* HO–Si(NH)–NH–Si–SH dimers at −1% strain: PBE strain and crowding energy E_strain+crowding 0.90 eV per dimer
* HO–Si–O–Si(O)(O)–CH₃ surface dimer under +1.5% strain: PBE strain and crowding energy E_strain+crowding 0.18 eV per dimer, ionisation energy I 4.03 eV
* H–Si–O–Si(CH₂)(O)–F dimer structure under +2% strain: PBE strain and crowding energy E_strain+crowding 1.15 eV per dimer, ionisation energy I 5.26 eV
* Si(NH)(O)–S–Si dimer capped with H₃CO on the left and H on the right (−1% strain): PBE strain and crowding energy E_strain+crowding 1.19 eV per dimer, ionisation energy I 3.90 eV